Relaxed structures from a DFT study of Ru on B's site in free-standing monolayer h-BN

They can include metastable forms and reference structures, such as a clean host or a free molecule. Learned potentials proposed many of the starting structures, and made any amorphous part.

A slab (B80N81Ru, charge +2, net moment 1 μB), relaxed in HSE06:
162
Lattice="22.4557 0 0 -11.2278 19.4472 0 0 0 16" pbc="T T F"
N 1.249 12.245 7.05
B 0.003 12.966 7.048
N 0.001 14.406 7.05
B 9.981 -0.001 7.091
B 12.474 0.002 7.094
N 9.98 1.441 7.094
N 12.476 1.441 7.1
B 8.732 2.162 7.115
B 11.229 2.162 7.091
B 13.721 2.161 7.129
N 8.732 3.601 7.106
N 11.227 3.601 7.088
N 13.722 3.602 7.123
B 7.487 4.322 7.127
B 9.98 4.32 7.088
B 12.473 4.323 7.096
N 7.484 5.761 7.104
N 9.979 5.762 7.08
N 12.474 5.762 7.087
N 14.969 5.762 7.124
B 6.238 6.48 7.112
B 8.731 6.483 7.084
B 11.229 6.483 7.079
B 13.721 6.481 7.096
B 16.214 6.484 7.133
N -3.744 7.924 7.121
N -1.248 7.924 7.138
N 1.248 7.922 7.131
N 3.743 7.923 7.108
N 6.238 7.922 7.088
N 8.732 7.922 7.079
N 11.227 7.922 7.081
N 13.722 7.922 7.087
N 16.217 7.923 7.101
B -2.497 8.645 7.108
B 0.001 8.645 7.112
B 2.496 8.642 7.1
B 4.99 8.644 7.086
B 7.487 8.643 7.081
B 9.98 8.64 7.085
B 12.473 8.643 7.089
B 14.971 8.643 7.09
B 17.464 8.643 7.097
N -4.99 10.083 7.08
N -2.495 10.084 7.074
N 0.001 10.083 7.073
N 2.496 10.084 7.07
N 4.991 10.083 7.072
N 7.486 10.084 7.087
N 9.98 10.083 7.107
N 12.475 10.083 7.11
N 14.97 10.083 7.094
B -6.239 10.803 7.091
B -3.741 10.804 7.072
B -1.247 10.802 7.064
B 1.247 10.805 7.062
B 3.745 10.805 7.066
B 6.238 10.802 7.083
B 8.732 10.803 7.113
B 11.229 10.801 7.134
B 13.722 10.8 7.12
N -6.237 12.242 7.111
N -3.742 12.244 7.07
N -1.247 12.245 7.051
N 3.744 12.245 7.064
N 6.239 12.244 7.1
B -4.989 12.962 7.1
B -2.496 12.966 7.061
B 2.496 12.964 7.057
B 4.99 12.965 7.089
B 7.487 12.961 7.149
N -4.989 14.404 7.129
N -2.495 14.406 7.069
N 2.497 14.406 7.064
N 4.993 14.406 7.112
B -3.74 15.125 7.106
B -1.247 15.124 7.061
B 1.247 15.127 7.058
B 3.745 15.127 7.095
N -3.743 16.566 7.127
N -1.247 16.567 7.07
N 1.249 16.567 7.069
N 3.744 16.568 7.117
B -2.495 17.288 7.099
B 0.002 17.288 7.07
B 2.495 17.286 7.096
N -2.495 18.727 7.109
N 0 18.728 7.079
N 2.495 18.728 7.112
B 7.49 0.001 7.156
B 14.967 0.003 7.164
N 7.483 1.441 7.157
N 14.971 1.442 7.175
B 6.241 2.162 7.214
B 16.213 2.165 7.244
N 6.237 3.601 7.184
N 16.216 3.603 7.219
B 4.993 4.323 7.213
B 14.969 4.324 7.152
N -2.5 5.769 7.242
N 2.497 5.764 7.219
N 4.989 5.76 7.156
N 17.463 5.763 7.185
B -3.747 6.489 7.179
B -1.251 6.488 7.215
B 1.249 6.488 7.204
B 3.746 6.485 7.157
N 8.735 12.245 7.156
N 11.229 12.242 7.197
N 13.723 12.242 7.167
B -7.482 12.957 7.164
B 9.982 12.959 7.222
B 12.475 12.957 7.232
N -7.481 14.398 7.227
N 7.486 14.402 7.201
B -6.234 15.12 7.204
B 6.237 15.122 7.177
N 6.238 16.566 7.229
B -4.985 17.285 7.199
B 4.987 17.288 7.183
N -4.987 18.727 7.216
N 4.987 18.729 7.214
B 5.006 0.003 7.321
B 17.448 0.004 7.326
N 4.99 1.441 7.316
N 3.743 3.6 7.317
B 2.505 4.333 7.322
B 17.458 4.325 7.253
N -0.001 5.766 7.269
N 9.983 14.402 7.329
N 12.477 14.399 7.348
B 8.728 15.11 7.311
B 13.733 15.102 7.345
N -6.235 16.563 7.261
N 17.464 1.445 7.351
B 3.752 2.166 7.411
N 18.708 3.605 7.369
B -0.002 4.342 7.412
B 19.945 4.342 7.362
B 11.231 15.108 7.443
N 8.724 16.551 7.422
B -7.468 17.274 7.406
B 7.475 17.281 7.361
N 7.466 18.727 7.433
B 18.699 2.172 7.464
N -1.26 3.629 7.494
N 1.253 3.617 7.455
N -8.715 16.542 7.483
N -7.468 18.723 7.454
N 2.501 1.443 7.632
B 2.555 0.002 7.689
B 19.901 0.002 7.683
N 19.952 1.451 7.692
B -1.285 2.226 7.747
B 1.279 2.209 7.687
N 11.234 16.553 7.673
B -9.942 17.22 7.736
B 9.954 17.235 7.67
N 9.849 18.65 7.946
N 0 1.605 8.05
N -9.837 18.642 8.054
Ru 11.209 19.435 8.952

A slab (B80N81Ru, charge -1), relaxed in r2SCAN+rVV10:
162
Lattice="22.4948 0 0 -11.2474 19.4811 0 0 0 16" pbc="T T F"
N -2.499 10.101 6.92
N 0 10.101 6.901
N 2.5 10.101 6.918
B -3.749 10.822 6.934
B -1.25 10.821 6.895
B 1.25 10.821 6.894
B 3.75 10.822 6.931
N -3.75 12.266 6.919
N -1.25 12.266 6.873
N 1.25 12.266 6.872
N 3.75 12.266 6.918
B -2.501 12.988 6.894
B 0 12.987 6.869
B 2.501 12.988 6.893
N -2.5 14.431 6.899
N 0 14.431 6.872
N 2.5 14.431 6.899
B -1.251 15.153 6.892
B 1.251 15.153 6.893
N -1.25 16.595 6.917
N 1.25 16.595 6.918
B 0 17.317 6.931
B 9.996 -0.001 6.996
B 12.499 -0.001 6.997
N 9.996 1.443 7.028
N 12.499 1.443 7.029
B 11.248 2.163 7.036
N -3.749 7.936 7.003
N -1.249 7.936 6.983
N 1.25 7.936 6.982
N 3.749 7.936 7
N 6.248 7.936 7.028
N 16.247 7.936 7.031
B -4.997 8.657 7
B -2.498 8.656 6.966
B 0 8.655 6.952
B 2.499 8.656 6.964
B 4.998 8.657 6.996
B 7.497 8.659 7.035
B 14.998 8.659 7.037
N -4.999 10.101 6.969
N 4.999 10.101 6.966
N 7.499 10.103 7.028
N 14.996 10.103 7.03
B -6.249 10.825 6.998
B 6.249 10.825 6.996
N -6.249 12.266 7.001
N 6.249 12.266 7
B -5 12.989 6.964
B 5.001 12.989 6.964
N -4.999 14.431 6.981
N 4.999 14.431 6.982
B -3.752 15.153 6.95
B 3.752 15.153 6.951
N -3.749 16.595 6.98
N 3.75 16.595 6.982
B -2.502 17.317 6.962
B 2.502 17.317 6.964
N -2.5 18.759 6.999
N 0 18.76 6.966
N 2.5 18.759 7.001
B 7.494 -0.002 7.07
B 15.001 -0.002 7.073
N 7.495 1.442 7.102
N 15.001 1.442 7.106
B 8.742 2.162 7.068
B 13.753 2.162 7.07
N 8.746 3.607 7.079
N 11.248 3.607 7.054
N 13.749 3.607 7.081
B 7.492 4.325 7.106
B 9.996 4.327 7.064
B 12.499 4.327 7.065
B 15.003 4.325 7.109
N -2.5 5.775 7.12
N 0 5.775 7.132
N 2.5 5.775 7.118
N 4.996 5.769 7.103
N 7.497 5.771 7.079
N 9.997 5.772 7.064
N 12.498 5.772 7.065
N 14.998 5.771 7.082
N 17.499 5.769 7.107
B -3.746 6.491 7.075
B -1.248 6.49 7.076
B 1.248 6.49 7.074
B 3.746 6.491 7.071
B 6.244 6.49 7.068
B 8.746 6.493 7.064
B 11.248 6.494 7.063
B 13.75 6.493 7.066
B 16.251 6.49 7.072
N 8.748 7.937 7.053
N 11.248 7.937 7.065
N 13.748 7.937 7.055
B 9.997 8.661 7.064
B 12.498 8.661 7.065
N 9.998 10.103 7.079
N 12.497 10.103 7.08
B 8.749 10.829 7.068
B 11.248 10.83 7.106
B 13.746 10.829 7.069
N 8.749 12.27 7.103
N 13.746 12.27 7.104
B -7.499 12.992 7.072
B 7.499 12.992 7.072
N -7.496 14.429 7.117
N 7.496 14.429 7.118
B -6.251 15.155 7.073
B 6.251 15.155 7.074
N -6.246 16.593 7.129
N 6.246 16.593 7.132
B -5.003 17.317 7.072
B 5.003 17.317 7.075
N -4.996 18.759 7.116
N 4.997 18.759 7.12
B 6.237 2.16 7.187
B 16.258 2.16 7.191
N 6.246 3.606 7.165
N 16.249 3.606 7.169
B 4.989 4.321 7.187
B 17.506 4.321 7.191
N 11.248 12.269 7.166
B 10 13 7.188
B 12.495 13 7.188
N 4.996 1.442 7.3
N 17.499 1.442 7.304
N 3.747 3.606 7.301
N 18.748 3.606 7.304
B -2.496 4.33 7.268
B 0 4.332 7.311
B 2.496 4.33 7.265
N 9.998 14.433 7.301
N 12.497 14.433 7.301
B -8.745 15.154 7.265
B 8.745 15.154 7.266
B -7.496 17.315 7.309
B 7.496 17.315 7.312
B -6.249 19.477 7.264
B 6.249 19.477 7.268
B 3.732 2.154 7.434
B 18.763 2.154 7.437
N -1.256 3.628 7.396
N 1.257 3.628 7.395
B 11.248 15.172 7.435
N -8.733 16.579 7.394
N 8.733 16.579 7.395
N -7.477 18.755 7.393
N 7.477 18.755 7.396
N 2.508 1.448 7.7
N 19.988 1.448 7.702
N 11.248 16.586 7.701
B -1.244 2.207 7.753
B 1.245 2.207 7.752
B -9.958 17.299 7.751
B 9.958 17.299 7.752
B -8.713 19.455 7.751
B 8.714 19.455 7.753
N 0 1.647 8.131
N -9.82 18.658 8.129
N 9.821 18.657 8.131
Ru 0.001 -0.001 9.131

A slab (B80N81Ru, charge -1), relaxed in HSE06:
162
Lattice="22.4557 0 0 -11.2278 19.4472 0 0 0 16" pbc="T T F"
B 0 8.64 6.939
B 2.494 8.64 6.949
N -4.99 10.084 6.948
N -2.495 10.083 6.903
N 0 10.083 6.887
N 2.495 10.083 6.902
N 4.99 10.083 6.947
B -3.743 10.804 6.915
B -1.248 10.803 6.88
B 1.248 10.803 6.88
B 3.743 10.804 6.914
N -3.743 12.245 6.903
N -1.248 12.244 6.86
N 1.248 12.244 6.86
N 3.743 12.245 6.902
B -4.992 12.967 6.949
B -2.496 12.965 6.88
B 0 12.965 6.857
B 2.496 12.965 6.88
B 4.992 12.967 6.949
N -2.496 14.406 6.886
N 0 14.406 6.86
N 2.496 14.406 6.887
B -3.745 15.127 6.938
B -1.249 15.126 6.879
B 1.249 15.126 6.88
B 3.746 15.127 6.939
N -1.248 16.567 6.902
N 1.248 16.567 6.902
B -2.498 17.287 6.948
B 0 17.287 6.914
B 2.498 17.287 6.949
N 0 18.727 6.947
B 9.979 -0.001 6.977
B 12.477 -0.001 6.978
N 9.979 1.44 7.008
N 12.477 1.44 7.009
B 11.228 2.159 7.014
N 11.228 3.601 7.03
B 9.978 4.32 7.042
B 12.478 4.32 7.042
N 9.98 5.762 7.04
N 12.476 5.762 7.041
B 8.73 6.481 7.042
B 11.228 6.482 7.039
B 13.726 6.481 7.043
N -3.742 7.922 6.986
N -1.247 7.922 6.97
N 1.247 7.922 6.97
N 3.742 7.922 6.984
N 6.237 7.922 7.008
N 8.732 7.923 7.03
N 11.228 7.924 7.041
N 13.723 7.923 7.031
N 16.219 7.922 7.01
B -4.989 8.642 6.979
B -2.494 8.64 6.95
B 4.989 8.642 6.978
B 7.484 8.644 7.013
B 9.98 8.646 7.042
B 12.476 8.646 7.042
B 14.972 8.644 7.015
N 7.486 10.085 7.008
N 14.97 10.085 7.009
B -6.238 10.806 6.978
B 6.238 10.806 6.978
N -6.238 12.245 6.985
N 6.238 12.245 6.984
N -4.991 14.406 6.969
N 4.991 14.406 6.969
N -3.743 16.566 6.969
N 3.743 16.566 6.969
N -2.496 18.727 6.984
N 2.496 18.727 6.985
B 7.481 -0.001 7.059
B 14.975 -0.001 7.06
N 7.481 1.44 7.091
N 14.975 1.44 7.092
B 8.727 2.158 7.051
B 13.729 2.158 7.052
N 8.731 3.6 7.06
N 13.725 3.6 7.061
B 7.479 4.318 7.09
B 14.977 4.318 7.092
N -2.496 5.765 7.111
N 0 5.765 7.125
N 2.496 5.764 7.11
N 4.988 5.759 7.091
N 7.483 5.761 7.06
N 14.972 5.761 7.062
N 17.468 5.759 7.093
B -3.739 6.479 7.061
B -1.246 6.479 7.066
B 1.246 6.478 7.065
B 3.739 6.479 7.059
B 6.233 6.478 7.051
B 16.223 6.478 7.053
N 9.981 10.086 7.061
N 12.475 10.086 7.061
B 8.734 10.81 7.051
B 11.228 10.811 7.091
B 13.722 10.81 7.052
N 8.734 12.248 7.091
N 13.722 12.248 7.091
B -7.486 12.969 7.06
B 7.486 12.969 7.059
N -7.483 14.404 7.109
N 7.483 14.404 7.109
B -6.24 15.129 7.064
B 6.24 15.129 7.065
N -6.235 16.564 7.123
N 6.235 16.564 7.125
B -4.994 17.287 7.064
B 4.994 17.287 7.065
N -4.988 18.726 7.109
N 4.988 18.726 7.111
B 6.226 2.156 7.179
B 16.23 2.156 7.181
N 6.235 3.6 7.155
N 16.221 3.6 7.157
B 4.98 4.314 7.179
B 17.476 4.314 7.181
N 11.228 12.248 7.155
B 9.982 12.977 7.18
B 12.474 12.978 7.18
N 4.988 1.44 7.296
N 17.468 1.44 7.299
N 3.741 3.599 7.296
N 18.715 3.599 7.299
B -2.491 4.323 7.262
B 0 4.324 7.307
B 2.491 4.323 7.26
N 9.981 14.408 7.297
N 12.475 14.408 7.297
B -8.73 15.128 7.26
B 8.73 15.128 7.261
B -7.483 17.285 7.305
B 7.483 17.285 7.307
B -6.239 19.443 7.26
B 6.239 19.443 7.262
B 3.725 2.15 7.431
B 18.731 2.15 7.434
N -1.254 3.623 7.393
N 1.254 3.622 7.391
B 11.228 15.147 7.432
N -8.718 16.55 7.39
N 8.718 16.55 7.392
N -7.463 18.722 7.39
N 7.464 18.722 7.392
N 2.503 1.445 7.699
N 19.953 1.445 7.701
B 1.24 2.203 7.75
N 11.228 16.557 7.699
B -9.94 17.272 7.749
B -8.699 19.419 7.749
B -1.24 2.203 7.751
B 9.94 17.272 7.751
B 8.7 19.419 7.752
N 0 1.642 8.13
N -9.805 18.626 8.129
N 9.806 18.626 8.132
Ru 0.001 0 9.143

A slab (B80N81Ru, charge -2, net moment 1 μB), relaxed in r2SCAN+rVV10:
162
Lattice="22.4948 0 0 -11.2474 19.4811 0 0 0 16" pbc="T T F"
N -2.499 10.101 6.918
N 0 10.101 6.906
N 2.5 10.101 6.919
B -3.749 10.822 6.928
B -1.25 10.822 6.9
B 1.25 10.822 6.9
B 3.75 10.822 6.929
N -3.75 12.266 6.918
N -1.25 12.266 6.884
N 1.25 12.266 6.884
N 3.75 12.266 6.919
B -2.5 12.988 6.9
B 0 12.987 6.881
B 2.501 12.988 6.9
N -2.5 14.431 6.906
N 0 14.431 6.883
N 2.5 14.43 6.906
B -1.25 15.152 6.9
B 1.251 15.152 6.9
N -1.25 16.595 6.918
N 1.25 16.595 6.918
B 0 17.317 6.928
B 9.996 0 6.981
B 12.499 0 6.981
N 9.996 1.443 7.006
N 12.499 1.443 7.006
B 8.743 2.162 7.047
B 11.247 2.163 7.01
B 13.752 2.162 7.046
N 11.248 3.607 7.023
B 9.996 4.327 7.033
B 12.499 4.327 7.033
N 9.997 5.772 7.031
N 12.498 5.772 7.031
B 6.244 6.49 7.047
B 8.746 6.493 7.034
B 11.248 6.493 7.029
B 13.749 6.493 7.033
B 16.251 6.49 7.046
N -3.749 7.936 6.989
N -1.249 7.936 6.978
N 1.25 7.936 6.978
N 3.749 7.936 6.99
N 6.248 7.935 7.007
N 8.748 7.937 7.023
N 11.248 7.937 7.031
N 13.747 7.937 7.023
N 16.247 7.935 7.006
B -4.998 8.657 6.981
B -2.498 8.656 6.959
B 0 8.655 6.951
B 2.499 8.656 6.96
B 4.998 8.657 6.982
B 7.497 8.659 7.011
B 9.997 8.66 7.034
B 12.498 8.66 7.033
B 14.998 8.659 7.01
N -4.999 10.101 6.955
N 4.999 10.101 6.955
N 7.499 10.102 7.007
N 14.996 10.102 7.006
B -6.249 10.824 6.981
B 6.249 10.824 6.982
B 8.749 10.828 7.047
B 13.746 10.828 7.046
N -6.249 12.266 6.989
N 6.249 12.266 6.99
B -5 12.989 6.959
B 5 12.989 6.96
N -4.999 14.43 6.978
N 4.999 14.43 6.978
B -3.751 15.153 6.951
B 3.751 15.153 6.951
N -3.749 16.595 6.978
N 3.749 16.595 6.978
B -2.502 17.317 6.959
B 2.502 17.317 6.959
N -2.5 18.76 6.989
N 0 18.76 6.955
N 2.5 18.76 6.989
B 7.494 -0.001 7.058
B 15 -0.001 7.058
N 7.494 1.442 7.086
N 15 1.442 7.085
N 6.246 3.606 7.147
N 8.746 3.607 7.053
N 13.749 3.607 7.052
N 16.249 3.606 7.146
B 7.493 4.326 7.082
B 15.002 4.326 7.081
N -2.5 5.774 7.106
N 0 5.775 7.122
N 2.5 5.774 7.107
N 4.997 5.769 7.087
N 7.497 5.771 7.053
N 14.998 5.771 7.052
N 17.498 5.769 7.085
B -3.746 6.491 7.058
B -1.248 6.49 7.066
B 1.248 6.49 7.066
B 3.746 6.491 7.059
N 9.998 10.103 7.053
N 12.497 10.103 7.053
B 11.248 10.829 7.082
N 8.75 12.269 7.086
N 11.247 12.268 7.147
N 13.745 12.269 7.086
B -7.499 12.991 7.058
B 7.499 12.991 7.059
N -7.497 14.428 7.106
N 7.496 14.429 7.107
B -6.251 15.155 7.066
B 6.25 15.155 7.066
N -6.246 16.593 7.122
N 6.246 16.593 7.123
B -5.002 17.317 7.066
B 5.002 17.317 7.066
N -4.997 18.759 7.107
N 4.996 18.759 7.106
B 6.237 2.16 7.172
B 16.257 2.16 7.171
B 4.99 4.321 7.172
B 17.505 4.321 7.171
B 10 12.999 7.172
B 12.495 12.999 7.171
N 4.996 1.442 7.288
N 17.498 1.442 7.287
N 3.747 3.606 7.289
N 18.748 3.605 7.286
B -2.496 4.33 7.252
B 0 4.332 7.299
B 2.496 4.33 7.254
N 9.998 14.433 7.288
N 12.496 14.433 7.287
B -8.745 15.154 7.253
B 8.745 15.154 7.253
B -7.496 17.315 7.299
B 7.495 17.315 7.299
B -6.249 19.477 7.253
B 6.249 19.477 7.252
B 3.732 2.155 7.423
B 18.762 2.155 7.42
N -1.256 3.628 7.381
N 1.257 3.628 7.382
B 11.247 15.171 7.421
N -8.733 16.579 7.382
N 8.733 16.579 7.382
N -7.477 18.755 7.382
N 7.477 18.755 7.382
N 2.508 1.448 7.691
N 19.987 1.448 7.687
B -1.245 2.208 7.74
B 1.245 2.208 7.742
N 11.247 16.586 7.689
B -9.958 17.299 7.742
B 9.958 17.299 7.74
B -8.713 19.455 7.742
B 8.713 19.456 7.739
N 0 1.648 8.121
N -9.819 18.656 8.124
N 9.821 18.658 8.118
Ru -0.001 0 9.119

A slab (B80N81Ru, charge -2, net moment 5 μB), relaxed in r2SCAN+rVV10:
162
Lattice="22.4948 0 0 -11.2474 19.4811 0 0 0 16" pbc="T T F"
N -2.499 10.102 6.748
N 0 10.102 6.732
N 2.5 10.102 6.749
B -1.249 10.822 6.727
B 1.25 10.822 6.727
N -1.25 12.266 6.708
N 1.25 12.266 6.708
B -2.501 12.988 6.731
B 0 12.988 6.707
B 2.501 12.988 6.731
N -2.499 14.431 6.74
N 0 14.431 6.712
N 2.5 14.431 6.74
B -1.251 15.153 6.735
B 1.251 15.153 6.735
B 9.995 -0.002 6.84
B 12.5 -0.002 6.839
N -3.749 7.938 6.832
N -1.249 7.938 6.816
N 1.25 7.938 6.816
N 3.749 7.938 6.833
B -4.996 8.657 6.826
B -2.497 8.655 6.797
B 0 8.655 6.786
B 2.498 8.655 6.798
B 4.997 8.657 6.827
N -4.998 10.102 6.794
N 4.999 10.102 6.795
B -6.248 10.826 6.828
B -3.749 10.823 6.763
B 3.749 10.823 6.764
B 6.249 10.826 6.829
N -6.248 12.266 6.836
N -3.749 12.266 6.752
N 3.749 12.266 6.752
N 6.248 12.266 6.836
B -5.001 12.991 6.802
B 5.001 12.991 6.803
N -4.998 14.43 6.825
N 4.998 14.43 6.826
B -3.753 15.154 6.797
B 3.753 15.154 6.797
N -3.749 16.594 6.83
N -1.25 16.595 6.76
N 1.25 16.595 6.76
N 3.749 16.594 6.83
B -2.503 17.317 6.81
B 0 17.316 6.774
B 2.504 17.317 6.81
N -2.499 18.759 6.846
N 0 18.759 6.807
N 2.5 18.759 6.846
N 9.997 1.442 6.868
N 12.499 1.442 6.868
B 8.74 2.16 6.912
B 11.248 2.162 6.874
B 13.755 2.16 6.912
N 8.746 3.606 6.918
N 11.248 3.606 6.887
N 13.749 3.606 6.917
B 7.49 4.324 6.947
B 9.995 4.326 6.899
B 12.5 4.326 6.899
B 15.006 4.324 6.946
N 4.996 5.77 6.942
N 7.497 5.771 6.913
N 9.997 5.771 6.894
N 12.498 5.771 6.894
N 14.999 5.771 6.913
N 17.499 5.77 6.941
B -3.744 6.49 6.91
B -1.247 6.488 6.915
B 1.248 6.488 6.915
B 3.744 6.49 6.911
B 6.242 6.489 6.904
B 8.744 6.492 6.895
B 11.248 6.493 6.892
B 13.751 6.492 6.895
B 16.254 6.489 6.903
N 6.247 7.936 6.858
N 8.747 7.937 6.881
N 11.248 7.937 6.892
N 13.748 7.937 6.88
N 16.248 7.936 6.857
B 7.496 8.659 6.865
B 9.997 8.662 6.893
B 12.498 8.662 6.893
B 14.999 8.659 6.864
N 7.498 10.102 6.858
N 9.998 10.103 6.911
N 12.497 10.103 6.91
N 14.997 10.102 6.857
B 8.749 10.831 6.903
B 11.248 10.832 6.942
B 13.747 10.831 6.903
N 8.749 12.268 6.943
N 13.747 12.268 6.942
B -7.499 12.994 6.914
B 7.5 12.994 6.914
B -6.252 15.157 6.925
B 6.253 15.157 6.925
B -5.005 17.317 6.929
B 5.006 17.317 6.929
B -3.756 19.478 6.924
B 3.757 19.478 6.924
N 7.495 1.441 6.952
N 15 1.441 6.952
B 6.233 2.157 7.039
B 16.263 2.157 7.038
N 6.246 3.606 7.011
N 16.249 3.606 7.01
B 4.985 4.319 7.033
B 17.51 4.319 7.032
N -2.5 5.777 6.96
N 0 5.777 6.972
N 2.501 5.778 6.96
N 11.248 12.268 7.006
B 10 13.003 7.032
B 12.496 13.003 7.032
N -7.494 14.427 6.966
N 7.495 14.427 6.966
N -6.245 16.593 6.986
N 6.245 16.593 6.986
N -4.995 18.758 6.975
N 4.996 18.758 6.975
N 3.748 3.607 7.145
N 18.748 3.607 7.145
B -2.492 4.328 7.113
B 2.492 4.328 7.113
N 9.998 14.431 7.146
N 12.498 14.431 7.146
B -8.746 15.158 7.118
B 8.746 15.158 7.118
B -6.256 19.476 7.126
B 6.256 19.476 7.125
N 4.997 1.442 7.152
N 17.498 1.442 7.152
N -1.258 3.631 7.238
N 1.258 3.631 7.238
B 0 4.326 7.157
N -8.733 16.576 7.245
N 8.733 16.576 7.245
B -7.501 17.318 7.169
B 7.502 17.318 7.169
B 3.723 2.15 7.283
B 18.772 2.15 7.282
B 11.248 15.178 7.282
N -7.478 18.755 7.252
N 7.478 18.755 7.252
N 2.507 1.449 7.534
N 19.988 1.449 7.533
N 11.248 16.582 7.538
B -1.23 2.193 7.593
B 1.23 2.193 7.593
B -9.964 17.317 7.599
B 9.964 17.317 7.599
B -8.74 19.451 7.6
B 8.741 19.452 7.6
N 0 1.624 7.932
N -9.848 18.668 7.939
N 9.849 18.668 7.939
Ru 0 0.01 9.293

A slab (B80N81Ru, charge -2, net moment 3 μB), relaxed in r2SCAN+rVV10:
162
Lattice="22.4948 0 0 -11.2474 19.4811 0 0 0 16" pbc="T T F"
N -1.25 12.265 6.843
N 1.25 12.265 6.845
B 0 12.987 6.841
N 0 14.43 6.844
N -1.249 7.936 6.949
B -4.998 8.657 6.945
B -2.498 8.655 6.925
B 0 8.655 6.923
B 2.499 8.655 6.936
N -4.999 10.101 6.917
N -2.5 10.1 6.881
N 0 10.1 6.871
N 2.499 10.1 6.888
N 4.999 10.1 6.927
B -6.249 10.824 6.945
B -3.749 10.822 6.89
B -1.25 10.821 6.862
B 1.25 10.821 6.865
B 3.749 10.822 6.897
N -3.75 12.266 6.88
N 3.749 12.265 6.885
B -5 12.989 6.925
B -2.501 12.988 6.861
B 2.5 12.987 6.863
B 5 12.989 6.927
N -4.999 14.431 6.949
N -2.5 14.431 6.87
N 2.499 14.43 6.869
N 4.998 14.43 6.945
B -3.752 15.153 6.922
B -1.251 15.152 6.864
B 1.25 15.152 6.863
B 3.751 15.153 6.917
N -1.251 16.595 6.887
N 1.249 16.595 6.884
N 3.749 16.594 6.945
B -2.502 17.317 6.935
B -0.001 17.317 6.897
B 2.501 17.317 6.926
N -0.001 18.76 6.926
B 7.494 -0.001 7.045
B 9.996 -0.001 6.958
B 12.498 -0.001 6.952
B 14.999 -0.001 7.026
N 9.996 1.443 6.985
N 12.498 1.443 6.978
B 8.742 2.162 7.03
B 11.247 2.163 6.986
B 13.751 2.162 7.016
N 8.746 3.606 7.036
N 11.247 3.607 6.998
N 13.748 3.607 7.022
B 9.995 4.327 7.012
B 12.498 4.327 7.005
B 15.002 4.326 7.049
N 7.496 5.77 7.036
N 9.997 5.771 7.008
N 12.497 5.772 7.002
N 14.998 5.771 7.02
B -3.746 6.491 7.026
B -1.248 6.49 7.043
B 3.746 6.491 7.047
B 6.244 6.489 7.031
B 8.745 6.492 7.012
B 11.247 6.493 7.002
B 13.749 6.493 7.002
B 16.25 6.49 7.012
N -3.749 7.936 6.955
N 1.25 7.936 6.957
N 3.749 7.936 6.97
N 6.247 7.935 6.986
N 8.747 7.936 6.999
N 11.247 7.937 7.002
N 13.747 7.937 6.99
N 16.247 7.936 6.971
B 4.997 8.656 6.959
B 7.497 8.658 6.986
B 9.997 8.66 7.006
B 12.497 8.66 7.002
B 14.998 8.659 6.975
N 7.498 10.102 6.979
N 9.998 10.102 7.022
N 12.497 10.103 7.02
N 14.996 10.102 6.971
B 6.248 10.823 6.953
B 8.749 10.827 7.016
B 11.247 10.828 7.049
B 13.746 10.828 7.012
N -6.249 12.266 6.954
N 6.248 12.265 6.959
B -7.499 12.991 7.026
B 7.498 12.99 7.027
B -6.25 15.155 7.042
B 6.25 15.154 7.032
N -3.75 16.595 6.956
B 5.002 17.317 7.032
N -2.5 18.759 6.969
N 2.498 18.759 6.958
N 7.494 1.442 7.074
N 14.999 1.443 7.052
B 16.256 2.161 7.133
N 6.246 3.606 7.135
N 16.248 3.607 7.111
B 7.492 4.325 7.067
B 17.504 4.323 7.137
N -2.5 5.774 7.079
N 0 5.775 7.11
N 2.5 5.775 7.1
N 4.996 5.769 7.075
N 17.498 5.77 7.052
B 1.249 6.491 7.054
N 8.749 12.268 7.053
N 11.248 12.267 7.111
N 13.746 12.268 7.052
B 10 12.998 7.133
B 12.496 12.997 7.136
N -7.496 14.429 7.078
N 7.495 14.426 7.074
N -6.245 16.593 7.108
N 6.245 16.593 7.084
B -5.002 17.317 7.053
N -4.996 18.759 7.099
N 4.994 18.759 7.074
N 17.497 1.443 7.241
B 6.237 2.16 7.162
B -2.496 4.33 7.224
B 4.989 4.321 7.163
N 9.999 14.431 7.241
B -8.745 15.154 7.222
B 8.745 15.152 7.209
B 7.498 17.316 7.245
B 6.247 19.478 7.209
N 4.996 1.442 7.28
N 3.747 3.606 7.281
N 18.746 3.608 7.253
B 0.001 4.333 7.292
B 2.498 4.331 7.253
N 12.498 14.431 7.252
N 8.735 16.576 7.322
B -7.494 17.315 7.291
N 7.476 18.757 7.322
B -6.247 19.478 7.251
B 3.732 2.154 7.411
B 18.761 2.157 7.375
N -1.256 3.628 7.359
N 1.258 3.63 7.388
B 11.248 15.169 7.374
N -8.733 16.58 7.357
N -7.474 18.755 7.387
N 19.986 1.45 7.629
N 11.249 16.583 7.628
B 9.966 17.314 7.632
B 8.73 19.455 7.632
N 2.506 1.446 7.673
B -1.251 2.204 7.71
B 1.249 2.21 7.747
B -9.963 17.296 7.709
B -8.708 19.456 7.746
N 9.868 18.684 7.916
N -0.005 1.655 8.114
N -9.815 18.648 8.114
Ru 0.046 0.026 9.159
